crystal  space group  method  hole mobility at 600 K (AMSET) [cm² V⁻¹ s⁻¹]  AMSET-calculated p-type power factor maximized over carrier concentration at 600 K [μW/(cm K²)]  Seebeck coefficient calculated with AMSET at 600 K and a hole concentration of 10¹⁹ cm⁻³ [μV/K]  maximum p-type thermoelectric figure of merit at 600 K (assumed κL)  AMSET hole mobility along the second-best axis at 600 K [cm² V⁻¹ s⁻¹]  polar optical phonon scattering rate of holes in the pure crystal at 600 K [per ps]
MgGeP₂ (magnesium germanium phosphide)  I4̄2d, No. 122  AMSET without the carriers' screening of phonons (r2SCAN's bands fitted to HSE06's, with spin-orbit coupling)  49  20.6  372  0.65  43  54.0